First-principles data

Calculations on C₂H₆* → C₂H₅* + H* on the Si-terminated (101̄1) surface of hexagonal MoSi₂ with harmonic transition-state theory on rev-vdW-DF2 (remark: this method missed its lab check on barriers) yield a decadic logarithm of the forward rate coefficient in s⁻¹ at 200 °C of -2.6, a decadic logarithm of the forward rate coefficient in s⁻¹ at 300 °C of -0.3, a decadic logarithm of the forward rate coefficient in s⁻¹ at 400 °C of 1.4, a log10(k_rev/s⁻¹) at 300 °C, per site at unit coverages of -1.8 and a log10 of the reaction probability per incident gas molecule at 300 °C of -12.2.
With r2SCAN meta-GGA, we obtain for C trapped at a vacancy of Zr in ZrN (zirconium(III) nitride) in Fm3̄m (C next to 1 N, host N displaced off the lattice sites, including the vacancy's formation, C taken from CH4 with release of H2, removed Zr referred to the pure element) (remark: not checked against measurements) an energy of solution ΔE_sol (ZPE not included) of 6.92 eV and a heat of solution with zero-point correction of 6.40 eV.